| Compound | Symmetry | Theory | Remark | LiMg2Mn3O8–LiZn2Mn3O8 mixing energy (R3m endmembers as reference) [meV/atom] |
|---|---|---|---|---|
| LiMgMn3O8Zn | R3m | DFT-PBEsol | doubtful: the cell and its end members may not have kept one structure | -20.66 |